Computed values

formula	symmetry	system	theory	remark	specific surface energy [J/m^2]
orthorhombic ordered W$_{0.75}$Mo$_{0.25}$N(010)	Pmn2$_{1}$	11.4 Å thick film	HISS	doubtful: it includes the strain energy of another functional's geometry	1.83
orthorhombic YCo$_{2}$In(001)	Pmma	21.2 Å thick film	HSE06	doubtful: it includes the strain energy of another functional's geometry	0.98
tetragonal Cs$_{2}$PbF$_{2}$Cl$_{2}$(100)	I4/mmm	12.2 Å thick film	N12-SX	doubtful: it includes the strain energy of another functional's geometry	0.19
Pb8Te	I4/mmm	(001) surface, 5.0 Å film	HSE06	doubtful: it includes the strain energy of another functional's geometry	0.19
tetragonal Rh$_{2}$Pt(100)	I4/mmm	9.5 Å thick film	r2SCAN+SOC	-	2.47
tetragonal Sr$_{2}$Cu(101)	I4/mmm	11.0 Å thick film	LDA	doubtful: it includes the strain energy of another functional's geometry	0.49
Hf4C2SiGe	P-6m2	(11-20) surface, 4.9 Å film	r2SCAN+D3(BJ)	-	2.61
orthorhombic MgPd$_{6}$Ag$_{5}$(010)	Cmmm	6.0 Å thick film	PET-MAD-S 1.6 (machine-learned potential)	-	1.26
AuBiAs	P213	(001) surface, 13.1 Å film	r2SCAN+rVV10	-	0.63
double perovskite Ca$_{2}$AlTaO$_{6}$(010)	-	8.1 Å thick film	r2SCAN	-	1.65
tetragonal Be$_{4}$B (tetraberyllium boride)	P4/nmm	(100) surface, 8.3 Å thick film	HISS	doubtful: it includes the strain energy of another functional's geometry	2.25
NaCl-type scandium arsenide(001)	-	8.1 Å thick film	r2SCAN	-	0.75
orthorhombic Nb$_{2}$MoGe$_{6}$(001)	C222	6.7 Å thick film	PET-OMat-S (machine-learned potential)	-	1.38
MnIr2Ni6	P-1	(001) surface, 10.8 Å film	PET-OMat-S (machine-learned potential)	not the ground state	2.36
rhombohedral RuRh$_{2}$Pd(11$\bar{2}$0)	R$\bar{3}$m	4.0 Å thick film	HSE06	doubtful: it includes the strain energy of another functional's geometry	2.30
orthorhombic SrAuSn$_{2}$(001)	Cmcm	4.6 Å thick film	r2SCAN	-	0.65